| Formula | Space group | Case | Functional | Remark | Result |
|---|---|---|---|---|---|
| F5GaMg | C222_1, #20 | H at an interstitial site, under the most favorable growth conditions for the defect | r²SCAN with HSE06 band edges | - | formation energy with Fermi level at valence band top (charge +1) -3.64 eV; formation energy with Fermi level at valence band top (charge 0) 3.57 eV; formation energy with Fermi level at valence band top (charge -1) 9.38 eV |
| La2HfO5 | Pnma | (001) surface, ending in O over La | DFT (r2SCAN) | - | filled surface states above valence top 0.56 eV; empty surface states below conduction bottom 0.36 eV; tensile surface stress averaged over directions 1.5 N/m |
| cotunnite-type Cl2Eu(001) slab | - | outermost layer Cl, subsurface Eu, Cl and Cl | r²SCAN+rVV10 | - | surface energy 0.45 J/m2 |
| wurtz-stannite Cu2MgSe4Si | - | Cr at the Mg position | DD-RSH-CAM | - | emission width at 300 K (hole capture at charge -1) 0.23 eV |
| α-quartz SiO2 | P3221 | Al on Si's site next to interstitial Cu | DFT (r2SCAN) | the host may rearrange around Al_Si–Cu_i(-2) | transition level above valence band (0/-2) 5.86 eV |
| Zr2Cu2In | P42/mnm | neutral Cu vacancy, Cu-rich | DFT (r2SCAN) | - | unrelaxed formation energy 1.46 eV; change of net moment 0.4 μB |
| Ca3Sn2Sr(001) slab | Pmc2_1, #26 | outermost layer Ca, subsurface Ca and Sn, from the bulk band edges | DFT (r2SCAN) | - | ionization energy 2.64 eV |
| IrMn2(001) slab | Cmcm, #63 | outermost layer IrMn2, subsurface IrMn2 | DFT (r2SCAN) | - | surface energy 2.21 J/m2 |